DFT results

Task: estimate the PBEsol result for RbHgTlCl6 [#149].
Answer: cell parameter a 6.823 Å, lattice parameter c 7.189 Å, crystallographic density Dx 4.028 g/cm3, avg. NN distance rNN 2.685 Å and shortest interatomic distance 2.603 Å

Q: What does r²SCAN give for NaBeP [#194]?
A: The cell parameter a is 3.678 Å and the lattice parameter c is 8.736 Å.

Task: estimate the r²SCAN result for Ag substituting for Zn in LiNbO3-type ZnTiO3 [R3c] (7.14% Ag).
Answer: cell parameter a 5.100 Å, lattice parameter c 13.77 Å, mean dopant–neighbour distance over the 6 closest atoms 2.262 Å and volumetric strain based on volume per atom 0.850 %

Q: What does r²SCAN give for Rh3Mg2In [#123]?
A: The cell parameter a is 3.137 Å, the lattice parameter c is 9.347 Å, the crystallographic density Dx is 8.525 g/cm3, the avg. NN distance rNN is 2.702 Å and the avg. distance from In to its 8 NNs is 2.736 Å.